Ba3TiO5 (P4/ncc)
functional: DFT-HSE06
magnetic moment: 0.00 Bohr magnetons per atom

W₂MgN₄ (Pnnm, orthorhombic)
functional: DFT-r2SCAN
magnetic moment: 0.00 Bohr magnetons per atom

Ta₃La₃N₈ (P2₁/c, monoclinic)
functional: DFT-r2SCAN
magnetic moment: 0.00 Bohr magnetons per atom

Lu3Y3MoSb2 (P-62m)
functional: DFT-r2SCAN
magnetic moment: 0.00 Bohr magnetons per atom

GeWO₄ (P2₁/c, monoclinic)
functional: DFT-PBEsol
magnetic moment: 0.00 Bohr magnetons per atom

CdPb₄Te₅ (I4/m, tetragonal)
functional: r²SCAN+rVV10
magnetic moment: 0.00 Bohr magnetons per atom

AlMg₂Ca₂LiN₄ (P1̄, triclinic)
functional: DFT-r2SCAN
magnetic moment: 0.00 Bohr magnetons per atom

Sn₂Pt₃Rh₇ (P3̄m1, trigonal)
functional: DFT-r2SCAN
magnetic moment: 0.00 Bohr magnetons per atom

WMgSrBaO₆ (F4̄3m, cubic)
functional: DFT-r2SCAN
magnetic moment: 0.00 Bohr magnetons per atom

In7AsP6 (R3)
functional: r²SCAN+rVV10
magnetic moment: 0.00 Bohr magnetons per atom

GdY₂Sc₃O₁₂ (Cm, monoclinic)
functional: DFT-r2SCAN
remark: the magnetic order is undecided
magnetic moment: 0.39 Bohr magnetons per atom

GaZnCdAsS₂ (P3m1, trigonal)
functional: DFT-r2SCAN
magnetic moment: 0.00 Bohr magnetons per atom